DFT results

compound, case, theory, remark, result
(10-10) face of GaN with one F adsorbed on each topmost Ga site and one H on each topmost N site, "etch step *Ga + *NH + HF(g) + HF(g) → *Ga-F + *NH-H + HF(g) (HF splitting its H-F bond over Ga and NH, with a second HF as the proton's relay), 0.99 nm² cell", r²SCAN+rVV10, the saddle covers only a later part of the step, "calculated band gap of the thin slab at the transition state, including surface states 2.88 eV"
"clean Si(001)-2×1, strained by −1.5% in its plane", "neutral As atom on Si's site, 2.29 nm² cell", HSE06-D3(BJ)//r²SCAN+rVV10, "a carrier lies partly on the slab's underside; its k-points omit Γ, so the gap may be too wide", "calculated thin-slab gap with As located in the top atomic layer 1.04 eV; top of the occupied states of the slab with As in the surface atomic layer, relative to vacuum -5.47 eV; lowest empty level of the slab with As in the surface atomic layer, with respect to the vacuum level -4.44 eV; calculated HOMO–LUMO gap of the slab, surface states included, As in the second layer 0.65 eV; energy of the highest occupied slab level, As in the second atomic layer, vacuum-referenced -5.13 eV; bottom of the unoccupied states of the slab with As in the second atomic layer, relative to the vacuum level -4.48 eV"
"diamond(111):H at one monolayer, one H bonded to each outermost C atom", "etch step (*C)3CH + HCl(g) → (*C)3CCl + H2(g) (HCl replacing H), 0.88 nm² cell", HSE06-D3(BJ)//r²SCAN+rVV10, "its k-points omit Γ, so the gap may be too wide", "calculated initial thin-slab band gap including surface states 3.75 eV; slab HOMO energy vs. vacuum before the reaction step -4.41 eV; E_LUMO − E_vac of the slab before reaction -0.66 eV; calculated gap between the highest occupied and lowest unoccupied levels of the thin slab, surface states included, after the step and loss of any gaseous product 3.83 eV; E_HOMO − E_vac of the slab (after the step, any gaseous product desorbed) -4.87 eV; lowest unoccupied eigenvalue of the reacted slab, referenced to the vacuum level, with no gas-phase products present -1.04 eV"
otherwise hydrogen-covered (11-20) face of 4H-SiC, "reaction F* + H* → HF(g) (recombinative desorption) at two bonded surface atoms (Si-F and C-H), 1.07 nm² cell", HSE06-D3(BJ)//r²SCAN+rVV10, "its k-points omit Γ, so the gap may be too wide", calculated band gap of the thin slab before the reaction step (surface states included) 4.57 eV; slab HOMO energy vs. vacuum before reaction -6.18 eV; vacuum-referenced LUMO level of the slab prior to the reaction -1.61 eV; calculated thin-slab band gap including surface states at the transition state 3.07 eV; calculated electronic gap of the thin slab model with its surface states following the reaction and release of any volatile product 2.69 eV; energy of the slab's highest occupied state with respect to vacuum after reaction and desorption of any gaseous byproduct -5.43 eV
(110) surface of silicon with every outermost atom terminated by a single fluorine atom, "etch step (*Si)(*SiF)SiF2 + H2O(g) → (*Si)SiF2(OH) + *SiHF (H2O breaking the Si-Si chain bond; once the site has reacted with 1 F2), 1.25 nm² cell", HSE06-D3(BJ)//r²SCAN+rVV10, "its k-points omit Γ, so the gap may be too wide", "calculated initial thin-slab band gap including surface states 2.45 eV; slab HOMO energy vs. vacuum before the reaction step -7.45 eV; E_LUMO − E_vac of the slab before reaction -4.99 eV; calculated band gap of the thin slab at the transition state, including surface states 1.89 eV; calculated thin-slab band gap including surface states with the products adsorbed 2.47 eV"
"hydroxylated monoclinic HfO₂(-111), with 2.3 terminal OH and 2.3 bridging OH per nm²", "reaction O-TaCl4* + H2O → O-TaCl3(OH)* + HCl (co-reactant's ligand exchange; following O-H* + TaCl5 → O-TaCl4* + HCl; the grafted Ta is bonded to two O of the surface), 1.31 nm² cell", HSE06-D3(BJ)//r²SCAN+rVV10, the reference surface relaxed to a lower form; the surface rearranged as it relaxed, calculated band gap of the thin slab before the reaction step (surface states included) 4.40 eV; slab HOMO energy vs. vacuum before reaction -8.18 eV; vacuum-referenced LUMO level of the slab prior to the reaction -3.79 eV; calculated electronic gap of the thin slab model with its surface states following the reaction and release of any volatile product 4.77 eV; energy of the slab's highest occupied state with respect to vacuum after reaction and desorption of any gaseous byproduct -7.99 eV; vacuum-aligned lowest empty level of the slab after reaction and purge of any gaseous product -3.22 eV
OH-terminated α-cristobalite SiO₂(101) with 4.9 OH nm⁻² as single silanols, "reaction Zn-O-H* + Sn(NMe2)4 → Zn-O-Sn(NMe2)3* + HNMe2 (next cycle's ligand exchange; following O-H* + ZnMe2 → O-ZnMe* + CH4 and then O-ZnMe* + H2O → O-Zn(OH)* + CH4; the grafted Zn is bonded to one O and one OH of the surface), 1.63 nm² cell", HSE06-D3(BJ)//r²SCAN+rVV10, -, calculated band gap of the thin slab before the reaction step (surface states included) 6.74 eV; slab HOMO energy vs. vacuum before reaction -8.38 eV; vacuum-referenced LUMO level of the slab prior to the reaction -1.64 eV; calculated thin-slab band gap including surface states at the transition state 4.49 eV; calculated electronic gap of the thin slab model with its surface states following the reaction and release of any volatile product 4.55 eV; energy of the slab's highest occupied state with respect to vacuum after reaction and desorption of any gaseous byproduct -5.64 eV
amorphous Si3N4 with 4.3 NH2 and 4.3 NH per nm², "reaction NH2* + H2S → SH* + NH3 (surface group's replacement), 1.16 nm² cell", HSE06-D3(BJ)//r²SCAN+rVV10, its edge-sharing tetrahedra may be unusually reactive; one patch of a glass that a learned potential made, calculated electronic gap of the thin slab model with its surface states following the reaction and release of any volatile product 4.52 eV; energy of the slab's highest occupied state with respect to vacuum after reaction and desorption of any gaseous byproduct -5.57 eV; vacuum-aligned lowest empty level of the slab after reaction and purge of any gaseous product -1.05 eV
Cl-terminated Si₀.₅Ge₀.₅(100)-(2×1) with one Cl per dimer atom, "etch step H(g) → H (on the site's neighbour Si), with none of the surface's bonds parted (the first reaction of H• near the Si-Si back bond of (*Si)2SiCl2; once the site has reacted with 1 Cl2), near the site: one Si that starts bonded to Si at 2.33, Si at 2.35, Si at 2.35 and Ge at 2.41 Å, 1.22 nm² cell", HSE06-D3(BJ)//r²SCAN+rVV10, "includes the strain of a crowded layer; its k-points omit Γ, so the gap may be too wide; one random arrangement of the alloy; the saddle may be that of another motion", "calculated band gap of the thin slab at the transition state, including surface states 1.86 eV"
pristine α-Al₂O₃(0001), "etch step PF3(g) → F (on 1 Al) + PF2 (on 1 Al and 1 O), with the surface's Al-O parted (PF3 breaking its P-F bond), 1.37 nm² cell", HSE06-D3(BJ)//r²SCAN+rVV10, -, "calculated initial thin-slab band gap including surface states 6.16 eV; slab HOMO energy vs. vacuum before the reaction step -7.43 eV; E_LUMO − E_vac of the slab before reaction -1.28 eV; calculated band gap of the thin slab at the transition state, including surface states 5.11 eV; calculated thin-slab band gap including surface states with the products adsorbed 6.18 eV"
(111) surface of germanium with every outermost atom terminated by a single hydrogen atom, "etch step (*Ge)GeF3 + HF(g) + NH3(g) → *GeH + GeF4(g) + NH3(g) (HF breaking the last Ge-Ge back bond, with NH3 as the proton's relay; once the site has reacted with 2 HF), 1.25 nm² cell", HSE06-D3(BJ)//r²SCAN+rVV10, "its k-points omit Γ, so the gap may be too wide", calculated initial thin-slab band gap including surface states 1.86 eV; slab HOMO energy vs. vacuum before the reaction step -5.64 eV; E_LUMO − E_vac of the slab before reaction -3.78 eV
H-covered AlN(000-1), "reaction CH3(g) + H* → CH4(g) (abstraction by a radical) at a surface N atom, H on three top atoms in four, 1.00 nm² cell", HSE06-D3(BJ)//r²SCAN+rVV10, "its k-points omit Γ, so the gap may be too wide", calculated band gap of the thin slab before the reaction step (surface states included) 4.06 eV; slab HOMO energy vs. vacuum before reaction -4.77 eV; vacuum-referenced LUMO level of the slab prior to the reaction -0.71 eV; calculated thin-slab band gap including surface states at the transition state 1.89 eV; calculated electronic gap of the thin slab model with its surface states following the reaction and release of any volatile product 1.46 eV; energy of the slab's highest occupied state with respect to vacuum after reaction and desorption of any gaseous byproduct -4.90 eV